cubic aluminum (Al) (No. 225), in compression along [100], other stresses relaxed
functional: r2SCAN meta-GGA
Young's modulus E in the linear elastic regime: 100 GPa

cubic purple plague (AuAl$_{2}$) (No. 225), fluorite-type structure, in tension along [100], other stresses relaxed
functional: r2SCAN meta-GGA
Young's modulus E in the linear elastic regime: 79 GPa